WC gives BeZnSe2 (P3m1) (-3% uniaxial strain along [0001]) a volume of 19.3 Å³ per atom.
PET-OMAD-S (machine-learned potential) gives Ga7PSb6 (I-4m2) an elastic constant C44 of 36.22 GPa, a Poisson's ratio (Hill average) of 0.271, a Vickers hardness (empirical estimate) of 4.201 GPa, a longitudinal speed of sound in a polycrystal of 4.029 km/s, a transverse speed of sound in a polycrystal of 2.258 km/s and an elastic Debye temperature of 248.9 K.
SCAN predicts that Ti3Ru (Cmcm) has a density of states within about 0.2 eV of the Fermi level of 0.883 states/eV per atom and an energy relative to the Immm structure of 47.88 meV/atom.
CAM-B3LYP gives AlCdSbSe (R3m) (-3% biaxial strain in the (0001) plane, other dimensions held) a calculated smallest direct gap of 3.771 eV, an energy relative to the unstrained cell of 22.83 meV/atom and a mean in-plane stress, positive in tension of -4.481 GPa.
DFT (r2SCAN) gives T-yttrium orthoniobate a static dielectric constant of 18.6.
DFT (r2SCAN) predicts that AuMoV2 (P4/nmm) has a volume of 14.9 Å³ per atom.
hybrid DFT (HSE06) gives SnGeSi (C2/m) a calculated band gap of 0.50 eV.
hybrid DFT (HSE06) gives beta-HfMo2O8 (C2/c) (+2% biaxial strain in the (001) plane) a volume of 13.3 Å³ per atom.